Simulation summary

At the r2SCAN + one-dimensional multiphonon theory with HSE06 coupling level, phosphorus on the carbon site adjacent to phosphorus on the silicon site (P<sub>C</sub>–P<sub>Si</sub>) in 4H-SiC (on the hexagonal site of C and the quasi-cubic site of Si, net spin 0 μB at charge +2 and 1 μB at charge +1) (remark: one charge is never the lowest (negative U); the pair isn't bound at some charges; other routes probably dominate; such values missed their lab check badly, and real capture can be far faster) shows a direct multiphonon capture cross-section at 300 K (hole capture at charge +1) of 2.2e-22 cm².